First-principles data

atomic Cl adsorbed on hydroxylated bixbyite Y2O3(111), with 3.1 bridging OH per nm², coverage 0.52 per nm²
functional: r2SCAN+rVV10
remark: the gap nearly closes, so it's sensitive to the cell and method
shortest Cl-Y bond length between adsorbate and surface: 2.98 Å